According to PBEsol (partly with r2SCAN force constants) + T-matrix and Boltzmann transport, interstitial fluorine in 3C-SiC (space group #216) (q = -1, defect density 1×10²⁰ cm⁻³, without phonon-carrier scattering) (remark: the same calculation in r2SCAN missed its lab check on dopants that give free carriers; the defect's scattering is probably a little low; may not be converged in the phonon mesh) has a lattice thermal conductivity (LTC) at T = 200 K of 463 W/m-K, a lattice thermal conductivity (LTC) at T = 400 K of 218 W/m-K and a lattice thermal conductivity (LTC) at T = 600 K of 146 W/m-K. According to r2SCAN + T-matrix and Boltzmann transport, a chromium substitutional in cubic C (space group #227) (neutral defect with 2 unpaired electrons, concentration 1 × 10²⁰ cm⁻³) (remark: this method missed its lab check; leaves out scattering by the defect's spin or reorientation) has a lattice thermal conductivity (LTC) at T = 200 K of 969 W/m-K, a lattice thermal conductivity (LTC) at T = 400 K of 493 W/m-K and a lattice thermal conductivity (LTC) at T = 600 K of 422 W/m-K. According to HSE06 (partly with r2SCAN force constants) + T-matrix and Boltzmann transport, a fluorine substitutional in diamond cubic Si (space group #227) (neutral charge state, 1 unpaired electron, off-site F, resembling a vacancy–interstitial pair, defect concentration 1 × 10²⁰ cm⁻³) (remark: the same calculation in r2SCAN missed its lab check; leaves out scattering by the defect's spin or reorientation; rough, as its spin state depends on the k-points; rough, as an atom is too loosely held to be harmonic) has a lattice thermal conductivity (LTC) at T = 200 K of 67.8 W/m-K, a lattice thermal conductivity (LTC) at T = 400 K of 41.5 W/m-K and a lattice thermal conductivity (LTC) at T = 600 K of 31.5 W/m-K. According to PBEsol (partly with r2SCAN force constants) + T-matrix and Boltzmann transport, phosphorus substituting for gallium in wurtzite GaN (q = +2, defect density 1×10²⁰ cm⁻³, without phonon-carrier scattering, orientational average) (remark: the same calculation in r2SCAN missed its lab check on dopants that give free carriers; the defect's scattering is probably a little low) has a lattice thermal conductivity (LTC) at T = 200 K of 228 W/m-K, a lattice thermal conductivity (LTC) at T = 400 K of 103 W/m-K and a lattice thermal conductivity (LTC) at T = 600 K of 68.4 W/m-K. According to PBEsol (partly with r2SCAN force constants) + T-matrix and Boltzmann transport, selenium substituting for phosphorus in cubic InP (space group #216) (q = +1, defect density 1×10²⁰ cm⁻³, without phonon-carrier scattering) (remark: the same calculation in r2SCAN missed its lab check on dopants that give free carriers; the defect's scattering is probably a little low) has a lattice thermal conductivity (LTC) at T = 200 K of 42.7 W/m-K, a lattice thermal conductivity (LTC) at T = 400 K of 21.8 W/m-K and a lattice thermal conductivity (LTC) at T = 600 K of 13.9 W/m-K. According to PBEsol (partly with r2SCAN force constants) + T-matrix and Boltzmann transport, tungsten substituting for zinc in rhombohedral GaInZnO4 (space group #160) (ordered approximant, 1e20 defects/cc, each with charge +4, excl. free-carrier scattering, directional avg.) (remark: the same calculation in r2SCAN missed its lab check on dopants that give free carriers; the defect's scattering is probably a little low; the real, disordered material conducts heat much less well) has a lattice thermal conductivity (LTC) at T = 200 K of 21.2 W/m-K, a lattice thermal conductivity (LTC) at T = 400 K of 10.9 W/m-K and a lattice thermal conductivity (LTC) at T = 600 K of 7.54 W/m-K. At the r2SCAN + T-matrix and Boltzmann transport level, phosphorus substituting for aluminum in wurtzite AlN (q = +2, defect density 1×10²⁰ cm⁻³, without phonon-carrier scattering, orientational average) (remark: this method missed its lab check on dopants that give free carriers; the defect's scattering is probably a little low) shows a lattice thermal conductivity (LTC) at T = 200 K of 481 W/m-K, a lattice thermal conductivity (LTC) at T = 400 K of 180 W/m-K and a lattice thermal conductivity (LTC) at T = 600 K of 113 W/m-K.